1. cubic LiBaSb in No. 216: HSE06 calculated least direct gap 2.22 eV
2. monoclinic Al2GeO5 in No. 15: HSE06 calculated least direct gap 6.20 eV
3. rhombohedral barium thorate in No. 167: r²SCAN calculated least direct gap 4.40 eV
4. TlBaLaI6 in P312: HSE06 calculated least direct gap 4.05 eV